Computed values

* Ag3Sn [Pm-3m, no. 221]: optB88-vdW bulk modulus 79 GPa
* In3P2As [C2221, no. 20]: GFN1-xTB (tight binding) bulk modulus 62 GPa
* MgCd2SeTe2 [P3m1, no. 156]: PBEsol bulk modulus 42 GPa
* Hf2SnPtS8 [P2/m, no. 10]: PBE+D3(BJ) bulk modulus 41 GPa
* ZrSSe [P3m1], on the lattice of SnSSe: PBE+D3(BJ) bulk modulus 31 GPa
* HfNbC2 [P-6m2, no. 187]: MACE-MPA-0 (machine-learned potential) bulk modulus 230 GPa
* NaCu2 [Fd-3m, no. 227]: PET-OMat-S (machine-learned potential) bulk modulus 59 GPa
* Ba2HfO4 [I4/mmm, no. 139]: PBEsol bulk modulus 122 GPa
* AgCuCoSn [Pmm2, no. 25]: PET-OMat-S (machine-learned potential) bulk modulus 106 GPa
* GeSi4C5 [R3m, no. 160]: SevenNet-0 (machine-learned potential) bulk modulus 202 GPa
* Ag2NiGeO4 [Pmm2, no. 25]: PET-OMat-S (machine-learned potential) (remark: doubtful: it relaxed to a cell whose proportions differ from the given one's by over 8%) bulk modulus 114 GPa
* Sc2Se2Te [R3m, no. 160]: PBE+D3(BJ) bulk modulus 38 GPa
* Bi2FeAlO6 [R3, no. 146]: MACE-MPA-0 (machine-learned potential) (remark: not the ground state) bulk modulus 105 GPa
* selenium (Se) [P3121, no. 152]: LDA bulk modulus 40 GPa [experimental value: bulk modulus = 9.1 GPa (hexagonal, 298 K)]
* BaSrHf2O6 [P4/mmm, no. 123], at 3 GPa: PBE bulk modulus 174 GPa
* wurtzite aluminum nitride [P63mc, no. 186]: PBEsol bulk modulus 202 GPa [experimental value: bulk modulus = 207.9 GPa (hexagonal)]
* Na6ZnGe2 [C2/m, no. 12]: PET-OMAD-S (machine-learned potential) bulk modulus 19 GPa
* BiGaO3 [P63/mmc, no. 194]: PBE bulk modulus 141 GPa
* Mg3P [Pm-3m, no. 221]: LDA bulk modulus 56 GPa
* HfSiC2 [R3m, no. 160]: PET-OMat-S (machine-learned potential) bulk modulus 159 GPa
* InGaAlP3 [P3m1, no. 156]: PBEsol bulk modulus 78 GPa
* Zr2SnGeO8 [Cmm2, no. 35]: PBEsol bulk modulus 207 GPa
* face-centered cubic copper: r2SCAN bulk modulus 162 GPa [experimental value: bulk modulus = 140 GPa (293 K, soft)]
* SnHgS2 [R-3m, no. 166]: LDA bulk modulus 77 GPa